Simulation summary

| Formula | Space group | Functional | G_Hill [GPa] | Modulus of elasticity (Hill average) [GPa] | Frequency of the highest optical mode at Γ in the computed cell [cm-1] | ν_VRH | vL (polycrystal) [km s⁻¹] | Shear sound speed (polycrystalline) [km s⁻¹] |
|---|---|---|---|---|---|---|---|---|
| monoclinic Co8Pt3 | C2/m | PET-OMat-S (machine-learned potential) | 90.53 | 212.0 | 232.6 | 0.171 | 4.187 | 2.638 |